Q: What does harmonic transition-state theory on r2SCAN+rVV10//rev-vdW-DF2 give for the reaction Mo(CH2CHCH2)Cp(CO)2* + H* → MoCp(CO)2* + CH3CHCH2* on Mo(110) precovered with 11.4 H per nm² (cell cross-section 1.75 nm^2) (remark: the same calculation in rev-vdW-DF2 missed its lab check on clean surfaces' barriers; an adsorbed state may be short-lived; the path may rise further; only an estimate, as no saddle converged; may be too fast, as any rise to the separated fragments isn't counted)?
A: The log10 of the forward rate constant in site⁻¹ s⁻¹ at 200 °C and unit coverages is -12.1, the log10 of the forward rate constant in site⁻¹ s⁻¹ at 300 °C and unit coverages is -7.4 and the log10 of the forward rate constant in site⁻¹ s⁻¹ at 400 °C and unit coverages is -4.1.

Q: What does harmonic transition-state theory on r2SCAN+rVV10//rev-vdW-DF2 give for the SiH₃SiHSiH₃* → SiH₃SiH* + SiH₃* step on Si-terminated RhSi(011), MnP prototype, with b < a < c (remark: the same calculation in rev-vdW-DF2 missed its lab check on barriers; an adsorbate has partly split)?
A: The log10 k_fwd (s⁻¹) at 200 °C is 7.6, the log10 k_fwd (s⁻¹) at 300 °C is 8.7 and the log10 k_fwd (s⁻¹) at 400 °C is 9.4.

Q: What does harmonic transition-state theory on optB88-vdW//rev-vdW-DF2 give for the reaction MoCl5* → MoCl4* + Cl* on Si-terminated hexagonal MoSi2(10-11) (remark: the same calculation in rev-vdW-DF2 missed its lab check on barriers; the surface itself rearranges; it probably has a faster way to split)?
A: The log10 k_fwd (s⁻¹) at 200 °C is 10.5, the log10 k_fwd (s⁻¹) at 300 °C is 11.0, the log10 k_fwd (s⁻¹) at 400 °C is 11.3, the log10 of the reverse reaction rate per site in s⁻¹ at unit coverages and 300 °C is 5.1 and the log10 of the reactive sticking coefficient at 300 °C is 0.0.

Task: estimate the harmonic transition-state theory on RPBE//rev-vdW-DF2 result for the reaction CH2CHCCH* → CHCHCCH* + H* on Rh(211).
Answer: log10 k_fwd (s⁻¹) at 200 °C 8.8, log10 k_fwd (s⁻¹) at 300 °C 9.6, log10 k_fwd (s⁻¹) at 400 °C 10.2, log10 of the reverse reaction rate per site in s⁻¹ at unit coverages and 300 °C 8.7 and log10 of the reactive sticking coefficient at 300 °C 0.0